Computed values

InScGeSiO₇ (P1, triclinic) was studied in MACE-MPA-0 (machine-learned potential), where its shear modulus (VRH average) equals 54.56 GPa, its VRH Young's modulus equals 144.7 GPa, its Γ-point frequency of the computational cell's topmost phonon branch equals 1004 1/cm, its ΔH_mix relative to Sc₂GeSiO₇ (Cm) and In₂GeSiO₇ (Cm) equals 9.719 meV per atom, its Poisson's ratio (Voigt–Reuss–Hill average) equals 0.326 and its v_L (polycrystal) equals 6.905 km/s.
Within PBE+D3(BJ), a neutral Te interstitial in Pt2S2SeTe (Pm) (24-atom cell, from the pure elements) is found to have a ΔE_f of 2.15 eV.
A neutral Br vacancy in rock-salt LiBr (Fm-3m) (54-atom cell, Br-rich) was studied in PET-OMat-S (machine-learned potential), where its ΔE_f equals 3.10 eV.
Hg₃AsSe₃SI (P6₃mc, hexagonal) was studied in PBE+D3(BJ), where its volume per atom equals 27.8 A^3/atom.
Zn₂SeTe (P2, monoclinic) was studied in Stillinger-Weber (force field) (remark: doubtful: it relaxed to a cell whose proportions differ from the given one's by over 8%), where its bulk elastic modulus equals 93 GPa.
Within r²SCAN, the (001) surface of GeSi3 (C2/m) (20.0 Å film, hydrogen-capped) is found to have an E_vac − E_VBM of 4.76 eV.
Within SevenNet-l3i5 (machine-learned potential), a two-dimensional crystal of PtSnSe₂S₂ is found to have a mixing enthalpy ΔH_mix with respect to SnPtS₄ and SnPtSe₄ in the same 2D structure of 13.12 meV per atom.
Within GGA-PBEsol, the neutral cadmium vacancy in Zn₃CdS₄ (P3m1, trigonal) (32-atom cell) is found to have an average outward displacement of the defect's nearest neighbors of -0.210 Å and a max. displacement of host atoms of 0.250 Å.
The (001) surface of Mn (Fm3̄m, cubic) (13.8 Å film) was studied in LDA (remark: doubtful: it includes the strain energy of another functional's geometry), where its surface energy equals 3.94 J/m^2.
Within rev-vdW-DF2, ZnMgI₄ (P2/m, monoclinic) is found to have a conduction-band effective mass of 0.51 m0.
Within PET-MAD-S 1.6 (machine-learned potential), orthorhombic MgSiN₂ is found to have a ΔE_f of -1.39 eV/atom.
Within GGA-PBEsol, the neutral silicon vacancy (site 5 of 5) in Pb₂Ge₅Si₅ (P3m1, trigonal) (36-atom cell) is found to have a density of states N(E) averaged over approximately E_F ± 0.4 eV of 0.204 states/eV per atom.